[MACE-MPA-0 (machine-learned potential)] N₂NbTa [P3̄m1]: isotropic shear modulus μ (Hill approximation) = 166.1 GPa, Young's modulus (Voigt–Reuss–Hill average) = 436.8 GPa, C11 = 626.9 GPa, C12 = 286.5 GPa, C13 = 257.5 GPa, C33 = 690.8 GPa
[PET-OMAD-S (machine-learned potential)] Ta2Nb2AsP3 [Cm]: isotropic shear modulus μ (Hill approximation) = 96.79 GPa, Young's modulus (Voigt–Reuss–Hill average) = 247.1 GPa